Simulation summary

[HISS] oxygen interstitial (O_i) in amorphous In-Zn oxide with In:Zn = 1:3, at a site where it rests at charge 0 as a peroxide ion, with O bonded to Zn at 1.94 Å, Zn at 2.09 Å, In at 2.42 Å, and O bonded to Zn at 2.01 Å, In at 2.16 Å, Zn at 2.50 Å (remark: a learned potential made the glass; not checked against measurements, and a related check on crystals missed; a single hole may be bound too weakly; one site in one model): effective correlation energy U_eff = -0.56 eV
[r2SCAN meta-GGA] N on O's site in amorphous In-Ga-Zn oxide (In:Ga:Zn = 4:1:1), at an O site originally bonded to Ga at 2.00 Å, Zn at 2.07 Å, In at 2.27 Å, In at 2.30 Å (remark: a learned potential made the glass; not checked against measurements, and a related check on crystals missed; a single hole may be bound too weakly; one site in one model; includes a lasting rearrangement of the glass): effective correlation energy U_eff = -0.30 eV
[r2SCAN meta-GGA] V_O defect in the interface region of a-SiO₂ on a-InGaZnO₄, interface model 2, 1.8 Å from interface 2 in a-SiO₂, coordinated by 1 In and 1 Si (remark: one site in one model; not converged with the cell's size; the same calculation in HSE06 missed its lab check): effective correlation energy U_eff at charge state +1 = -0.98 eV
[DD-PBE0] N_O in a-InGaZnO₄, oxygen position formerly bound to gallium (1.82 Å), zinc (2.01 Å) and indium (2.11 Å) (remark: a learned potential made the glass; not checked against measurements, and a related check on crystals missed; a single hole may be bound too weakly; one site in one model): effective correlation energy U_eff = -0.54 eV
[r2SCAN meta-GGA] Al DB with three N back bonds near the Si₃N₄/Al₀.₂₅Ga₀.₇₅N interfaces on the polar faces, in Al₀.₂₅Ga₀.₇₅N, 0.7 Å from the metal-polar Al₀.₂₅Ga₀.₇₅N(0001)/Si₃N₄ interface (no. 1) (remark: one site in one model; the same calculation in HSE06 failed its lab check on Si and SiC): effective correlation energy U_eff at charge state 0 = 0.89 eV
[r2SCAN meta-GGA] N_O in a-Ga₂O₃, at the position of a host O atom formerly bound to Ga (1.85 Å), Ga (1.85 Å) and Ga (1.96 Å) (remark: a learned potential made the glass; not checked against measurements, and a related check on crystals missed; a single hole may be bound too weakly; one site in one model): effective correlation energy U_eff = 0.47 eV
[HSE06 hybrid DFT] Si₂O≡Si• centre near the interface of SiO₂ on Si₀.₇₅Ge₀.₂₅(001) pseudomorphically strained to Si, distance from interface 2 into the Si₀.₇₅Ge₀.₂₅: 0.8 Å (remark: one site in one model; this method failed its lab check on Si and SiC): effective correlation energy U_eff at charge state 0 = 0.74 eV
[r2SCAN meta-GGA] O interstitial in amorphous In-Ga-Zn-O (In:Ga:Zn = 4:2:3), at a site where it rests at charge 0 as a peroxide ion, with O bonded to Ga at 1.96 Å, Zn at 2.07 Å, and O bonded to Zn at 2.19 Å, In at 2.29 Å, In at 2.37 Å (remark: a learned potential made the glass; not checked against measurements, and a related check on crystals missed; a single hole may be bound too weakly; one site in one model): effective correlation energy U_eff = -0.35 eV
[r2SCAN meta-GGA] oxygen interstitial (O_i) in amorphous In-Zn oxide with In:Zn = 1:2, at a site where it rests at charge 0 as a peroxide ion, with O bonded to Zn at 1.97 Å, Zn at 2.08 Å, and O bonded to In at 2.13 Å, In at 2.23 Å, Zn at 2.42 Å (remark: a learned potential made the glass; not checked against measurements, and a related check on crystals missed; a single hole may be bound too weakly; one site in one model): effective correlation energy U_eff = -0.01 eV
[r2SCAN meta-GGA] an O vacancy near the interface of amorphous HfO2 on amorphous InGa3Zn2O8, 0.7 Å into the amorphous InGa3Zn2O8 from interface 2, at a site bonded to 1 Ga + 1 Hf + 1 Zn (remark: one site in one model; not converged with the cell's size; a lower structure may be missing; the same calculation in HSE06 missed its lab check): effective correlation energy U_eff at charge state +1 = -1.09 eV
[DD-PBE0] interstitial O₂ in a-InGaZnO with In:Ga:Zn = 2:1:3, at the edge of a void, where it stays an S = 1 O₂ molecule at net charge 0, neither O attached to a metal atom (remark: a learned potential made the glass; not checked against measurements, and a related check on crystals missed; one site in one model): effective correlation energy U_eff = -0.40 eV
[HSE06 (relaxed in HSE06)] STHs (O-O peroxide defect, q = +2) in a-In-Ga-O (In/Ga = 2/1), on atoms no more than a few Å from an O site at the VB top that originally had one Ga–O bond of 1.94 Å and In–O bonds of 2.14 and 2.14 Å (remark: a learned potential made the glass; not checked against measurements, and a related check on crystals missed; one site in one model): effective correlation energy U_eff = -0.85 eV
[DD-PBE0] interstitial O in amorphous In-Zn oxide (In:Zn = 1:1), at a site where it rests at charge 0 as a peroxide ion, with O bonded to Zn at 1.98 Å, Zn at 2.10 Å, In at 2.62 Å, and O bonded to Zn at 2.03 Å, In at 2.11 Å (remark: a learned potential made the glass; not checked against measurements, and a related check on crystals missed; a single hole may be bound too weakly; one site in one model): effective correlation energy U_eff = -1.15 eV
[HSE06 hybrid DFT] Si_DB (three Si neighbors) in the vicinity of the interface between N-containing SiO₂ and Si(001), z = 1.4 Å into Si, with z = 0 at interface 1 (remark: one site in one model; this method failed its lab check): effective correlation energy U_eff at charge state 0 = 0.89 eV
[HSE06 hybrid DFT] interstitial O₂ in a-InGaZnO with In:Ga:Zn = 1:2:1, at a site next to a void, relaxing in charge state 0 to triplet O₂ with one O–Zn bond of 2.37 Å and the other O not bonded to any metal (remark: a learned potential made the glass; not checked against measurements, and a related check on crystals missed; one site in one model; includes a lasting rearrangement of the glass): effective correlation energy U_eff = 0.14 eV
[HISS] C vacancy near the interface of SiO2 on 4H-SiC(11-20), 4-fold Si-coordinated site in 4H-SiC, 3.8 Å away from interface 2 (remark: one site in one model; a nearby site is lower; a lower state of another sort isn't counted; includes a wider rearrangement of the stack; the same calculation in HSE06 missed its lab check): effective correlation energy U_eff at charge state +1 = -0.69 eV, effective correlation energy U_eff at charge state 0 = 2.36 eV
[DD-PBE0] N-for-O substitution in amorphous In-Zn oxide with 5 In to every 1 Zn, O site originally coordinated by Zn (1.90 Å) and two In (2.09 and 2.22 Å) (remark: a learned potential made the glass; not checked against measurements, and a related check on crystals missed; a single hole may be bound too weakly; one site in one model): effective correlation energy U_eff = 0.22 eV
[TASK] O vacancy near the interface of a HfO₂ and SiO₂ bilayer on Si(001), HfO₂ outermost, 2.1 Å into the amorphous SiO2 from interface 2, the first interface of SiO2 with HfO2, at a site bonded to 2 Si (remark: one site in one model; includes a wider rearrangement of the stack; not converged with the cell's size; the same calculation in HSE06 missed its lab check): effective correlation energy U_eff at charge state +1 = -0.52 eV
[r2SCAN meta-GGA] O vacancy near the amorphous Al₂O₃/amorphous InGaZn₄O₇ interface, 3.7 Å from interface 1 in a-InGaZn₄O₇, coordinated by 1 In and 3 Zn (remark: one site in one model; not converged with the cell's size; a lower structure may be missing; the same calculation in HSE06 missed its lab check): effective correlation energy U_eff at charge state +1 = -0.57 eV
[HSE06 hybrid DFT] N-vacancy defect near the interface of pseudomorphically strained Al₀.₂₅Ga₀.₇₅N on GaN(0001), 0.9 Å inside GaN from its N-polar (000-1) interface with Al₀.₂₅Ga₀.₇₅N (interface 2), bonded to 1 Al and 3 Ga (remark: one site in one model; this method missed its lab check): effective correlation energy U_eff at charge state +2 = -0.19 eV, effective correlation energy U_eff at charge state +1 = 2.75 eV, effective correlation energy U_eff at charge state 0 = 0.15 eV
[HISS] N-for-O substitution in amorphous In-Ga oxide with 1 In to every 2 Ga, at the position of a host O atom formerly bound to Ga (1.87 Å), Ga (1.88 Å) and Ga (2.04 Å) (remark: a learned potential made the glass; not checked against measurements, and a related check on crystals missed; a single hole may be bound too weakly; one site in one model): effective correlation energy U_eff = 0.10 eV
[HISS] gallium vacancy in the vicinity of the interface between a pseudomorphic Al₀.₅Ga₀.₅N layer and GaN(0001), 6.0-Å depth in Al₀.₅Ga₀.₅N relative to interface 2, where Al₀.₅Ga₀.₅N meets the (000-1) N-face of GaN, 4 bonds to N (remark: one site in one model; a broken-symmetry spin state; the same calculation in HSE06 missed its lab check): effective correlation energy U_eff at charge state 0 = 0.28 eV
[HISS] defect of charge +2 consisting of holes self-trapped as a peroxide in an amorphous oxide of indium, gallium and zinc in the atomic ratio 1:1:2, on atoms within a few Å of an O site at the VBM, initially bonded to Zn (1.82 Å), Zn (1.91 Å) and In (2.14 Å) (remark: a learned potential made the glass; not checked against measurements, and a related check on crystals missed; a single hole may be bound too weakly; one site in one model; its electronic state is unsure): effective correlation energy U_eff = -1.45 eV
[r2SCAN meta-GGA] threefold-coordinated Ge with two O and one Ge neighbours and an unpaired dangling bond, near the GeO₂/Ge(001) interface (model 2), 1.2 Å into the a-GeO₂ from interface 1 (remark: one site in one model; the same calculation in HSE06 missed its lab check): effective correlation energy U_eff at charge state 0 = -0.17 eV
[HSE06 (relaxed in HSE06)] interstitial O in amorphous In-Ga-Zn oxide (In:Ga:Zn = 1:4:1), at a site where it rests at charge 0 as a peroxide ion, with O bonded to Ga at 2.06 Å, In at 2.26 Å, Zn at 2.29 Å, and O bonded to Ga at 1.97 Å, In at 2.17 Å (remark: a learned potential made the glass; not checked against measurements, and a related check on crystals missed; one site in one model): effective correlation energy U_eff = -1.30 eV
[HSE06 hybrid DFT] N on O's site in amorphous Ga-Zn oxide (Ga:Zn = 5:1), at an O site originally bonded to Ga at 1.87 Å, Ga at 1.93 Å, Ga at 1.95 Å (remark: a learned potential made the glass; not checked against measurements, and a related check on crystals missed; a single hole may be bound too weakly; one site in one model): effective correlation energy U_eff = -0.02 eV
[HSE06 hybrid DFT] O vacancy in the near-interface region of SiO₂ on strained Si₀.₅Ge₀.₅(001) (matched to Si), at a depth of 2.1 Å in amorphous SiO₂ from interface 2, 2-fold coordinated by Si (remark: one site in one model; the defect moves or rebonds away from this site; this method missed its lab check): effective correlation energy U_eff at charge state +1 = -0.88 eV
[TASK] O_i near the a-HfO₂/a-InGaZn₄O₇ interface, at a depth of 1.9 Å in amorphous HfO₂ from interface 1, bonded to 2 Hf + 1 O for q = +2 and to 4 Hf for q = -2 (remark: one site in one model; the same calculation in HSE06 missed its lab check): effective correlation energy U_eff at charge state 0 = 1.07 eV, effective correlation energy U_eff at charge state -1 = -0.78 eV
[HSE06 (relaxed in HSE06)] N on O's site in amorphous In-Ga oxide (In:Ga = 1:5), at an O site originally bonded to Ga at 1.82 Å, Ga at 1.85 Å, In at 2.13 Å (remark: a learned potential made the glass; not checked against measurements, and a related check on crystals missed; one site in one model): effective correlation energy U_eff = 0.48 eV
[HSE06 hybrid DFT] interstitial O in amorphous In-Ga oxide (In:Ga = 1:1), at a site where it rests at charge 0 as a peroxide ion, with O bonded to Ga at 1.91 Å, In at 2.34 Å, and O bonded to In at 2.13 Å, In at 2.28 Å (remark: a learned potential made the glass; not checked against measurements, and a related check on crystals missed; a single hole may be bound too weakly; one site in one model; includes a lasting rearrangement of the glass): effective correlation energy U_eff = -0.49 eV
[HSE06 (relaxed in HSE06)] interstitial O₂ in a-In₂O₃, site next to a void, relaxing at q = 0 to triplet O₂ with one O–In bond of 2.54 Å and no metal bond on the other O (remark: a learned potential made the glass; not checked against measurements, and a related check on crystals missed; one site in one model): effective correlation energy U_eff = 0.49 eV
[r2SCAN meta-GGA] interstitially incorporated H close to where the HfO₂/SiO₂ stack meets a strained Si₀.₅Ge₀.₅(001) layer pseudomorphic to Si, 6.7 Å into the Si0.5Ge0.5 from interface 1, the upper (001) face of Si0.5Ge0.5 against SiO2, bonded to 1 Ge + 1 Si at charge +1, bonded to 1 Si at charge -1 (remark: one site in one model; includes a wider rearrangement of the stack; its depth differs with its charge; the same calculation in HSE06 missed its lab check): effective correlation energy U_eff at charge state 0 = -0.42 eV